BiGaTeO6 (P312, no. 149), (11-22)-oriented surface by r²SCAN => surface energy σ 0.93 J m⁻²
LaZrTa3O11 (C2, no. 5) by r²SCAN => K_0 173 GPa
HfZr2N (C222_1, no. 20), spin-orbit: if heavy by Ziman's formula (on r²SCAN's electron-phonon coupling, with PBEsol's spin-orbit correction) => relative increase in electron-phonon resistivity with temperature at room temperature in r²SCAN (spin-orbit correction included, if any) 0.372 % per K
Cu2MgO4 (I4_1/amd, no. 141) by a photodiode's simulation (drift-diffusion, with HSE06's gap and AMSET on r²SCAN+U's bands) => efficiency-bandwidth product 0.00 GHz, QE (λ = 670 nm) 0.00 %
YSc2N3 (P-3m1, no. 164) by r²SCAN => formation energy from the elements -2.05 eV per atom
HfH2Te (R3m, no. 160) by a fit to the RPA's screening (on r²SCAN's bands) => screening wavenumber 1.34 Å⁻¹
Th5BS4 (I4/m, no. 87), (110)-oriented surface by r²SCAN => vacuum work function 2.56 eV
Na4Ge2Te5 (P-1, no. 2) by an optimally tuned hybrid (PBE-based, with a spin-orbit correction) => computed E_g^dir − E_g (optimally tuned hybrid) 0.06 eV